{"formula": "WMoSeTe3", "sg": "P3m1", "case": "+1.5% shear strain between [11-20] and [1-100]", "xc": "rev-vdW-DF2", "nearest-neighbor distance averaged over all atoms [Å]": 2.669, "shortest Mo–neighbor distance in the first coordination shell [Å]": 2.714, "longest center-to-vertex distance in the Mo coordination polyhedron [Å]": 2.727}
{"formula": "IrAsS", "sg": "Pmn21", "case": "on the lattice of IrPS", "xc": "LDA", "nearest-neighbor distance averaged over all atoms [Å]": 2.275, "average distance from the As site to its 4 nearest neighbors [Å]": 2.339}
{"formula": "Rb₂GeSe₃", "sg": "C2/m, monoclinic", "case": "+3% biaxial (001) strain at constant perpendicular cell length", "xc": "GGA-PBEsol", "nearest-neighbor distance averaged over all atoms [Å]": 2.711, "shortest Ge–neighbor distance in the first coordination shell [Å]": 2.312, "longest center-to-vertex distance in the Ge coordination polyhedron [Å]": 2.444}
{"formula": "Ga5P2As3", "sg": "R3m", "case": "on the lattice of In5P2As3", "xc": "GGA-PBE", "nearest-neighbor distance averaged over all atoms [Å]": 2.608, "average distance from the Ga site to its 4 nearest neighbors [Å]": 2.640}
{"formula": "In₄P₂NSb", "sg": "R3m, rhombohedral", "case": "+1% biaxial (0001) strain at constant perpendicular cell length", "xc": "r²SCAN", "nearest-neighbor distance averaged over all atoms [Å]": 2.456, "shortest P–neighbor distance in the first coordination shell [Å]": 2.519, "longest center-to-vertex distance in the P coordination polyhedron [Å]": 2.594}
{"formula": "CrI₃", "case": "2D slab, biaxially strained in plane by +1.5%", "xc": "GGA-PBEsol", "nearest-neighbor distance averaged over all atoms [Å]": 2.699, "thickness d from the bottommost to the topmost atom [Å]": 3.060, "shortest Cr–neighbor distance in the first coordination shell [Å]": 2.699, "longest center-to-vertex distance in the Cr coordination polyhedron [Å]": 2.699}
{"formula": "NbZrCN", "sg": "P4mm, tetragonal", "case": "+3% biaxial (001) strain at constant perpendicular cell length", "xc": "GGA-PBE", "nearest-neighbor distance averaged over all atoms [Å]": 2.250, "shortest N–neighbor distance in the first coordination shell [Å]": 2.235, "longest center-to-vertex distance in the N coordination polyhedron [Å]": 2.346}
{"formula": "ordered Sn₁.₅Si₁.₅N₄", "sg": "Pm, monoclinic", "case": "+2.4% biaxial (010) strain at constant perpendicular cell length", "xc": "r²SCAN", "nearest-neighbor distance averaged over all atoms [Å]": 1.835, "shortest N–neighbor distance in the first coordination shell [Å]": 1.736, "longest center-to-vertex distance in the N coordination polyhedron [Å]": 2.026}
{"formula": "TiWP₂Cl₂", "sg": "P-6m2, hexagonal", "case": "constrained to the WCrP₂Cl₂ lattice", "xc": "rev-vdW-DF2", "nearest-neighbor distance averaged over all atoms [Å]": 2.518, "average distance from the Ti site to its 6 nearest neighbors [Å]": 2.519}
{"formula": "AlTaO4", "sg": "R-3m", "case": "on the lattice of VTaO4", "xc": "GGA-PBE", "nearest-neighbor distance averaged over all atoms [Å]": 2.079, "average distance from the Al site to its 8 nearest neighbors [Å]": 2.159}
{"formula": "Ga₂NP", "sg": "R3m, rhombohedral", "case": "constrained to the Al₂NP lattice", "xc": "r²SCAN", "nearest-neighbor distance averaged over all atoms [Å]": 2.045, "average Ga-site bond length (first coordination sphere) [Å]": 2.038}
{"formula": "ordered In₀.₅Ga₀.₅N", "sg": "P3m1, trigonal", "case": "sheared by +1.2% between the [0001] and [1-100] axes", "xc": "GGA-PBEsol", "nearest-neighbor distance averaged over all atoms [Å]": 1.992, "shortest N–neighbor distance in the first coordination shell [Å]": 1.923, "longest center-to-vertex distance in the N coordination polyhedron [Å]": 2.171}